According to our DFT code and PySCF (periodic CASCI), Cr³⁺:K2NaGaF6 has a ²E doublet excited-state energy of 1.959 eV, a ⁴T_2 absorption energy of 1.853 eV and an emission photon energy of 1.467 eV.